- Sr2MgPoO6 [C2/m], Bi at the Po position, site fraction 1/4: r²SCAN total magnetization of the cell 0.933 Bohr magnetons, maximum spin magnetic moment on a single atom 0.105 Bohr magnetons
- Ca2LaAu2 [P4/mbm], (100) surface, slab thickness = 11.8 Å: HSE06 (remark: doubtful) density of states within about 0.2 eV of the Fermi energy 0.581 states/eV per atom
- Sc2InS, (11-20) film, about 9 Å thick (on the ordered crystal's own axes), with Te for the outermost S: HSE06 work function 3.28 eV
- V2ZnN [R-3m], neutral vanadium-on-Zn antisite defect, supercell of 28 atoms: OFR2 density of states within about 0.4 eV of the Fermi energy 0.621 states/eV per atom
- CdZn3STe3 [Amm2]: Stillinger-Weber (force field) cell volume per atom 27.4 Å^3/atom
- Hf3Zr3Al2C2 [Cm]: PET-OMat-S (machine-learned potential) ΔHf -0.63 eV/atom
- ordered In0.5Ga0.5P [R-3m], neutral P vacancy (next to 1 P), 32-atom supercell, referenced to the pure elements: AM05 (remark: doubtful: it includes the strain energy of another functional's geometry) formation energy 1.26 eV
- γ2-Mn5Al8 [R3m], Ir at the Al position (next to 9 Al and 3 Mn), site fraction 1/16: HSE06 density of states within about 0.4 eV of the Fermi energy 0.351 states/eV per atom, spin polarization near EF -21.82 %, total magnetization of the cell 35.37 Bohr magnetons, maximum spin magnetic moment on a single atom 4.049 Bohr magnetons
- Ta2NbN3 [P63/mmc], Pb substituting for Ta, 1 in 16: r²SCAN+SOC substitutional energy 6.62 eV
- HgZn2S3 [P21], (110) surface, slab thickness = 11.4 Å: vdW-DF3-opt1 electron affinity 4.60 eV
- BaCoNiP2 [I-4m2], (100) surface, slab thickness = 3.8 Å: PBEsol surface energy 1.11 J/m^2
- Hf4ZnInC2 [P-6m2]: r²SCAN a 3.286 Å, lattice constant c 14.50 Å, D_calc 11.24 g/cm^3, ⟨dNN⟩ 2.460 Å, minimum atomic pair distance r_min 2.256 Å
- ordered Hf0.2Zr0.8Co [P4/mmm]: r²SCAN density of states within about 0.4 eV of the Fermi energy 0.566 states/eV per atom, spin polarization near EF 59.04 %
- GaAlS3 [R3c]: r²SCAN cell volume per atom 17.7 Å^3/atom
- MgCuP [F-43m], (110) surface, slab thickness = 4.1 Å: LDA ionization potential (IP) 3.78 eV
- BiSF [Pnma], neutral F interstitial, 24-atom cell: TASK total magnetization of the cell 1 Bohr magnetons, maximum spin magnetic moment on a single atom 0.402 Bohr magnetons
- cubic ZrV2O7 [Pa-3], Br at the O position (next to 1 V), site fraction 1/28: PBEsol substitutional energy 2.76 eV
- Ca2Au6Sb, (10-10) slab, slab thickness of about 11 Å, indexed in the ordered cell, Au atoms nearest the surface replaced with Ag: PBEsol work function 3.53 eV
- HfTi2Te6 [P-31m], ultrathin sheet, number of layers: 2: r²SCAN+D3(BJ) density of states within about 0.2 eV of the Fermi energy 0.387 states/eV per atom
- WVO4 [Pbcn], (010) surface, slab thickness = 11.0 Å: r²SCAN (remark: not the ground state) ⟨dNN⟩ 1.863 Å, height difference between the highest and lowest nuclei in the film 10.72 Å, minimum atomic pair distance r_min 1.777 Å
- Mg5PdAg4 [P4/mmm], (101) surface, slab thickness = 12.7 Å: SOGGA density of states within about 0.2 eV of the Fermi energy 0.340 states/eV per atom
- Sc4ZrPd5 [P4/mmm]: r²SCAN ΔHf -0.85 eV/atom
- Ge3Si2C [P3m1], Ga at the Si position (site 1 of 2), site fraction 1/18: LDA density of states within about 0.4 eV of the Fermi energy 0.102 states/eV per atom
- LaRhAgGa2 [P4/nmm], (100) surface, 4.3 Å film: r²SCAN+D3(BJ)-ATM+SOC density of states within about 0.2 eV of the Fermi energy 0.476 states/eV per atom